Q: What does r²SCAN+U give for Ba2FeInO5 [Imma]?
A: The incompressibility is 108 GPa.

Task: estimate the hybrid DFT (HSE06) result for Ba4Nb3VO12 [Im-3m].
Answer: calculated single-spin-channel band gap 1.48 eV